Simulation summary

crystal & symmetry & case & functional & result \\
\hline
Cu$_{2}$BeGeTe$_{4}$ & I$\bar{4}$ & - & DFT-r2SCAN & formation energy -0.20 eV atom⁻¹ \\
In4SnS8 & R3m & - & derived from AMSET without the carriers' screening of phonons (r2SCAN's bands fitted to HSE06's, with spin-orbit coupling), and from the phonons' Boltzmann equation (r2SCAN+rVV10) & peak p-type ZT at 600 K with the lattice thermal conductivity scaled from 300 K 0.246 \\
Zn8TeSe7 & F-43m & - & DFT-r2SCAN & rigidity modulus 29 GPa; E-modulus 76 GPa \\
Pd5BiSe2 & I4/mmm & - & DFT-PBEsol & square-wire resistivity ρ (w = 8 nm, T = 300 K) 46.6 uOhm cm \\
Sc4PtTe & Pnma & - & DFT-r2SCAN & charge-current spin polarization P$_{j}$ (majority spin positive) 0.00 %; minimum plasma frequency over all directions 1.01 eV; maximum directional plasma frequency ω$_{p}$,max 3.48 eV; resistivity scaling figure of merit ρ$_{0}$ × λ 26.0 10⁻¹⁶ Ω m²; product of bulk resistivity and mean free path along the most favourable axis 10.5 10⁻¹⁶ Ω m²; product of bulk resistivity and mean free path along the least favourable axis 99.0 10⁻¹⁶ Ω m² \\
Li$_{2}$TiO$_{3}$ (lithium titanium oxide) & C2/m & - & DFT-r2SCAN & rigidity modulus 80 GPa; E-modulus 196 GPa \\
GaCrO$_{3}$ (gallium chromium oxide) & C2/c & (100) face & r2SCAN+U & VBM depth below vacuum 6.25 eV \\
ZnBeGe$_{2}$N$_{4}$ & I$\bar{4}$ & - & DFT-r2SCAN & κ$_{L}$ along the highest-κ direction at 300 K (r2SCAN, BTE) 57.80 W m-1 K-1 \\
Tb$_{2}$ZrSe$_{5}$ (terbium zirconium selenide) & Pnma & - & DFT-r2SCAN & formation energy -1.94 eV atom⁻¹ \\
ZrNbRh6 & P63/mmc & - & DFT-r2SCAN & calculated density 11.25 g/cc; energy above the convex hull of competing phases 13 meV/atom; cohesive energy per atom 6.24 eV atom⁻¹; density of states at the Fermi energy 0.71 per eV per atom \\
Heusler Ni$_{2}$TaAl & - & - & DFT-r2SCAN & magnetic moment per atom 0.00 μB per atom \\
YAlTe3 & Ama2 & - & r2SCAN+rVV10 & magnetic moment per atom 0.00 μB per atom \\
intermetallic Fe$_{7}$Al$_{3}$ & C2/m & - & DFT-r2SCAN & bulk modulus B 151 GPa \\
SiSe & Cmc21 & - & HSE06 with spin-orbit coupling & calculated bandgap 1.01 eV \\
ScMn$_{6}$Si$_{6}$ (scandium manganese silicide) & P6/mmm & j: 1.0, double counting: fixed, bands: r2scan, kelvin: 600 & r2SCAN+DMFT at 600 K with J = 1 eV and a fixed double counting & relative resistivity variation (assumed scattering rate 1/τ → 0.1/τ) 6 %; DMFT power factor in the paramagnetic state at 600 K 0.1 μW/(cm K²); κ$_{el}$ (DMFT, PM phase, T = 600 K) 8.8 W m-1 K-1 \\
GePN$_{3}$ & P2$_{1}$ & - & DFT-HSE06 & calculated direct gap E$_{g}$^dir 5.52 eV; calculated density 4.04 g/cc; energy above the convex hull of competing phases 29 meV/atom \\
Pr$_{2}$Er$_{3}$Se$_{6}$ (praseodymium erbium selenide) & C2/m & - & anisotropic Eliashberg theory in r2SCAN & anisotropic Eliashberg T$_{c}$ (r2SCAN) 0.3 K \\
TiGeO$_{4}$ & I4$_{1}$md & - & DD-RSH-CAM with spin-orbit coupling & offset of the lowest direct gap above the band gap calculated with DD-RSH-CAM 0.00 eV \\
intermetallic LuNiGa$_{2}$ & Cmcm & - & DFT-r2SCAN & rigidity modulus 65 GPa; E-modulus 164 GPa \\
intermetallic La$_{3}$NiGa & C2/m & - & DFT-r2SCAN & calculated density 6.90 g/cc; energy above the convex hull of competing phases 28 meV/atom; cohesive energy per atom 4.24 eV atom⁻¹; density of states at the Fermi energy 0.89 per eV per atom \\
CsLaTe$_{2}$ (cesium lanthanum telluride) & R$\bar{3}$m & - & phonons at Γ and the response to a field (r2SCAN+rVV10) & ε$_{s}$ (AMSET input) 11.4; effective polar optical phonon energy ħω_po 18 meV \\
LiTiSi2O6 & C2/c & - & DFT-r2SCAN & calculated density 3.23 g/cc; energy above the convex hull of competing phases 1 meV/atom; cohesive energy per atom 6.24 eV atom⁻¹ \\
La$_{2}$TcFeSi$_{2}$ (lanthanum technetium iron silicide) & P$\bar{4}$m2 & - & r2SCAN, with independent particles & thin-film extinction coefficient (k) at λ = 365 nm 2.54; optical constant n of the film at a wavelength of 365 nm 2.53 \\
O3-NaScO$_{2}$ & - & - & DFT-HSE06 & calculated direct gap E$_{g}$^dir 6.54 eV \\